Calculated properties

Q: What does HSE06 give for an iron(II) niobate(010) slab in C2/m, no. 12 (slab thickness = 3.7 Å)?
A: The CBM depth below vacuum is 3.33 eV.